DFT results

Al2O5Sr3Te (P213); r2SCAN with independent particles and HSE06's gap, where absorption reaches 1 per μm; absorption onset (α = 1 μm⁻¹) 3.49 eV
Br9PTe (Ima2); an independent-particle absorption spectrum (r2SCAN+D4, shifted to HSE06's gap) (remark: by direct transitions alone, 0.21 eV above the indirect gap); absorption onset (α = 1 μm⁻¹) 2.35 eV
GeISbTe2 (P-3m1); r2SCAN+D4 with independent particles and r2SCAN+D4's gap, where absorption reaches 1 per μm (remark: by direct transitions alone, 0.05 eV above the indirect gap); absorption onset (α = 1 μm⁻¹) 0.86 eV
Ga5KO16Sn8 (I-4); r2SCAN with independent particles and HSE06's gap, where absorption reaches 1 per μm (remark: by direct transitions alone, 0.08 eV above the indirect gap); absorption onset (α = 1 μm⁻¹) 3.27 eV
NbRbS2Se (Cc); an independent-particle absorption spectrum (r2SCAN+rVV10, shifted to HSE06's gap); absorption onset (α = 1 μm⁻¹) 1.45 eV; high-frequency dielectric constant ε∞ in the independent-particle approximation 7.88; variation of the optical absorption onset with polarisation 0.41 eV; calculated offset of the absorption edge above Eg 0.69 eV
GaLuSSe (R3m); r2SCAN with independent particles and HSE06's gap, where absorption reaches 1 per μm (remark: by direct transitions alone, 1.42 eV above the indirect gap); absorption onset (α = 1 μm⁻¹) 2.83 eV
As2CsPdTl (Cmcm), gap: HSE06, wavelength: 589, thickness: 500; r2SCAN+rVV10 with independent particles and HSE06's gap, where absorption reaches 1 per μm (remark: by direct transitions alone, 0.19 eV above the indirect gap); absorption onset (α = 1 μm⁻¹) 1.03 eV
CuMn7Si13 (Cc), gap: own, wavelength: 2000, thickness: 500; r2SCAN with independent particles and r2SCAN's gap, where absorption reaches 1 per μm (remark: by direct transitions alone, 0.21 eV above the indirect gap); absorption onset (α = 1 μm⁻¹) 0.75 eV
B2O6RbSb (Pmn21); r2SCAN with independent particles and HSE06's gap, where absorption reaches 1 per μm (remark: by direct transitions alone, 0.53 eV above the indirect gap); absorption onset (α = 1 μm⁻¹) 5.37 eV
F6TiTl2 (P-3m1), gap: HSE06, wavelength: 225, thickness: 500; r2SCAN+rVV10 with independent particles and HSE06's gap, where absorption reaches 1 per μm (remark: by direct transitions alone, 0.13 eV above the indirect gap); absorption onset (α = 1 μm⁻¹) 5.02 eV
iodine(I) chloride (P21/c); r2SCAN+rVV10 with independent particles and HSE06's gap, where absorption reaches 1 per μm (remark: by direct transitions alone, 0.20 eV above the indirect gap); absorption onset (α = 1 μm⁻¹) 2.89 eV
BBaHO3 (P21/c), gap: HSE06, wavelength: 589, thickness: 500; r2SCAN with independent particles and HSE06's gap, where absorption reaches 1 per μm (remark: 0.49 eV above the gap); absorption onset (α = 1 μm⁻¹) 6.93 eV